First-principles data

| crystal | system | functional | remark | result |
|---|---|---|---|---|
| N2O adsorbed on Ru(0001) precovered with 1.9 chd per nm² | 1.59 nm² cell, chd: 1,3-cyclohexadiene | r²SCAN+rVV10//rev-vdW-DF2 | the same calculation in rev-vdW-DF2 missed its lab check on clean surfaces | binding energy to the surface (negative if bound) -1.83 eV |
| O2 adsorbed on hydroxylated α-Al2O3(0001), with 5.1 terminal OH and 5.1 bridging OH per nm² | coverage 0.73 per nm², intact | ωB97M-V//r²SCAN+rVV10 | not checked against measurements | ΔE_ads (negative means binding) -0.10 eV |
| AlEt3 adsorbed on aminated monoclinic HfO2(001), with 3.8 bridging NH2 and 3.8 bridging OH per nm² | adsorbed without dissociation, 0.95/nm² | ωB97M-V//r²SCAN+rVV10 | not checked against measurements; counts from the monomer, though the vapour can be largely dimers; the surface is metastable, as it has a lower form | ΔE_ads (negative means binding) -1.90 eV |
| MoCl5 adsorbed on Ge(100)-(2×1), with one OH and one H on each dimer, and every OH on the same side of the row | coverage 0.78 per nm², intact | RPBE-D3//r²SCAN+rVV10 | not checked against measurements; a bond of the surface opens | ΔE_ads (negative means binding) -1.68 eV |